Computed values

HSE predicts that CdSnPAs in I2₁2₁2₁ has a volume of 26.9 Å³/atom.

GGA-PBEsol gives Sr₂AuO₄ in I4/mmm (remark: without LO-TO splitting) a top optical phonon of 652 cm-1.

r²SCAN gives Rb₃Sc₃TeSe₅ in Cm an energy of formation of -1.79 eV/atom.

r²SCAN predicts that MgHg₃SSe₂Te in Cm ((100)-plane biaxial strain: +2.4%) has a lowest optical phonon at the zone centre (negative if imaginary) of 20.89 cm⁻¹.

vdW-DF2 gives TaW2MoAs4 in Pmm2 an energy of formation of 0.15 eV/atom.

r2SCAN+D4 predicts that Sr₂Cd₄AlInSi₂ in C2 (under an applied pressure of 1.5 GPa) has a density of states within about 0.2 eV of the Fermi level of 0.210 states/eV per atom.

r²SCAN predicts that CsRbTl₂Hg₂S₄ in P2 (remark: without LO-TO splitting) has a top optical phonon of 354 cm-1.

HSE gives In2Al2NSb3 in P3m1 a density of states within about 0.2 eV of the Fermi level of 0.099 states/eV per atom, a shear modulus (Hill average) of 19.99 GPa, a Young's modulus (Hill average) of 53.77 GPa, an elastic constant C11 of 77.43 GPa, an elastic constant C12 of 52.39 GPa and an elastic constant C13 of 36.04 GPa.

GGA-PBEsol predicts that Cs₂HgClBr₃ in Immm ((100)-plane biaxial strain: -0.5%) has a static permittivity of 11.8.

HSEsol predicts that Hg₄ZnS₃Se₂ in R3m (remark: doubtful: the gap is so narrow that the bands may be inverted) has a hole mass (harmonic mean over directions) of 0.108 m_e.

r2SCAN+D3(BJ) gives Sr₂ZnO₂ClBr in I4mm a static permittivity of 10.5.

r²SCAN predicts that BaMgAg₂V₂O₈ in P-3 has a lowest optical phonon at the zone centre (negative if imaginary) of 50.88 cm⁻¹.

SCAN gives Cu2In2STeSe2 in C2 (remark: doubtful: it includes the strain energy of another functional's geometry) an energy of mixing from Cu2In2SSe3 and Cu2In2STe3 in the C2 structure of 5.228 meV/atom.

HSE gives NaLiZrF₆ in P312 a lowest optical phonon at the zone centre (negative if imaginary) of 98.38 cm⁻¹.

WC gives TiP in R3m a density of states within about 0.2 eV of the Fermi level of 0.364 states/eV per atom and a mean Fermi velocity of 2.680 10⁵ m/s.

MS1 gives LiN₃ in R-3m (remark: doubtful) a hole mass (harmonic mean over directions) of 2.036 m_e.

GGA-PBEsol predicts that BaLa₃Pd in Pm-3m has a Poisson's ratio (Hill average) of 0.413, a longitudinal speed of sound in a polycrystal of 2.750 km/s, a transverse speed of sound in a polycrystal of 1.057 km/s and an elastic Debye temperature of 105.4 K.

LDA+U predicts that β-BeO has a lowest optical phonon at the zone centre (negative if imaginary) of 180.9 cm⁻¹, a mean electronic relative permittivity of 3.017, a long-wavelength refractive index (mean over directions) of 1.737 and a birefringence (extraordinary less ordinary index) of -0.015. When BeO (P63mc) is measured, the electronic permittivity is 2.93 (infrared Lorentz oscillator parameter). When BeO (bromellite, P63mc) is measured, the size of the birefringence is 0.015 (at 589 nm). When BeO (hexagonal, P63mc) is measured, the refractive index is 1.72 (at 589 nm).

r²SCAN gives Ga2SiSe in I-42d (+1% biaxial strain in the (100) plane) an energy relative to the unstrained cell of 1.416 meV/atom and a mean in-plane stress, positive in tension of 0.968 GPa.

HSE predicts that EuCa₃Zn₂ in P4mm has a volume of 32.2 Å³/atom.

GGA-PBEsol predicts that Mg3Zn2O5 in I4/mmm (+5.4% shear strain between [001] and [100]) (remark: without LO-TO splitting) has a top optical phonon of 608 cm-1.

GGA-PBEsol predicts that TiNiSi₂ in Pmn2₁ has a volume of 12.7 Å³/atom.

HSE gives FePdCu₂ in P4mm a lowest optical phonon at the zone centre (negative if imaginary) of -48.73 cm⁻¹.

PBEsol+DMFT gives MoAl₂ in Cmmm a calculated band gap of 0.00 eV. As measured, MoAl2 (phase not stated) has a band gap of 0 eV (metallic, no gap).

GGA-PBEsol predicts that RbAlPH in P6₃mc has a lattice constant a of 3.955 Å, a lattice constant c of 12.57 Å, a density of 2.816 g/cm³ and a mean distance to the nearest neighbour of 2.100 Å.

r²SCAN gives Cu₂GeS₂Se in Imm2 (+1% biaxial strain in (001), no Poisson relaxation) a density of states within about 0.2 eV of the Fermi level of 0.047 states/eV per atom, an energy relative to the unstrained cell of 2.008 meV/atom and a mean in-plane stress, positive in tension of 1.611 GPa.

WC gives SrZn₂Al₂ in P4/mmm (remark: without LO-TO splitting) a top optical phonon of 310 cm-1.

r²SCAN predicts that NaAgAsCl6 in C2 has an energy of formation of -0.94 eV/atom.

HSE predicts that Cs₂SrMgBi₂ in P-4m2 has a bulk modulus of 16 GPa.

SCAN+rVV10 gives Cd₂SbI in I-42d a volume of 36.8 Å³/atom.

rev-vdW-DF2 predicts that ordered Mg₀.₅Cd₀.₅O in R-3m has a volume of 11.4 Å³/atom.

HSE predicts that SrAgNiZn in R3m has a density of states within about 0.2 eV of the Fermi level of 0.393 states/eV per atom and a mean Fermi velocity of 6.680 10⁵ m/s.